{"formula": "CuCr2O4", "sg": "I41/amd", "case": "temperature: 300, grain: 50, mass of: Cr, mass: 27.0", "xc": "Boltzmann equation in r2SCAN+U, with Cr's mass set to 27", "mean width of the phonons, as a share of their frequency, at 300 K by the Boltzmann equation in r2SCAN+U, with one element's mass changed [%]": 2.77, "share of the lattice thermal conductivity that is tunnelling between modes at 300 K by the Boltzmann equation in r2SCAN+U, with one element's mass changed [%]": 9.90, "share of the heat-carrying phonons' scattering that is by four-phonon collisions at 300 K by the Boltzmann equation in r2SCAN+U, with one element's mass changed [%]": 13.7, "free path beyond which half of the heat is carried at 300 K by the Boltzmann equation in r2SCAN+U, with one element's mass changed [nm]": 13.9}
{"formula": "CuAuS", "sg": "Cmme", "xc": "HSEsol", "theoretical least direct gap [eV]": 2.48, "density [g/cm³]": 7.42, "energy above competing phases [meV/atom]": 35}
{"formula": "SrMg(CO3)2", "sg": "R-3", "xc": "Boltzmann equation in r2SCAN", "share of the lattice thermal conductivity that is tunnelling between modes at 300 K by the Boltzmann equation in r2SCAN [%]": 17.46, "ratio of the best direction's lattice thermal conductivity to the worst's at 300 K by the Boltzmann equation in r2SCAN": 1.33, "lattice thermal conductivity in its worst direction at 300 K by the Boltzmann equation in r2SCAN [W/(m K)]": 1.94, "mean width of the phonons, as a share of their frequency, at 300 K by the Boltzmann equation in r2SCAN [%]": 5.57, "mean lattice thermal conductivity in r2SCAN at 300 K [W/(m K)]": 2.37}
{"formula": "Ag2HgSiSeS3", "sg": "Cm", "xc": "r2SCAN+rVV10", "bulk modulus [GPa]": 52}
{"formula": "Mo2SiO8", "sg": "P2/c", "xc": "HSE06 hybrid DFT", "energy of formation [eV/atom]": -1.97}
{"formula": "Ti2SnO6", "sg": "P-31m", "xc": "DD-RSH-CAM with spin-orbit coupling", "theoretical band gap [eV]": 4.37}
{"formula": "Li2Ba3Pb5", "sg": "Immm", "xc": "r2SCAN, with independent particles", "film's extinction coefficient k at 365 nm": 2.75, "film's refractive index n at 365 nm": 1.90}
{"formula": "Sr3La(CN2)2F5 (11-2)", "sg": "Cm", "xc": "r2SCAN+rVV10", "remark": "may be polar", "surface energy [J/m2]": 1.16}
{"formula": "ZrTa5C5", "sg": "C2/m", "xc": "DFT (PBEsol)", "volume [Å³/atom]": 12.0}
{"formula": "Ca2Al2O5", "sg": "Ima2", "case": "(411) surface", "xc": "r2SCAN+rVV10", "remark": "may be polar", "surface energy [J/m2]": 1.86}
{"formula": "CdAlSbTe", "sg": "R3m", "case": "no spin", "xc": "r2SCANh", "theoretical band gap [eV]": 0.00}
{"formula": "Ti2Ag5", "sg": "I4/mmm", "xc": "r2SCAN meta-GGA", "energy of formation [eV/atom]": -0.03}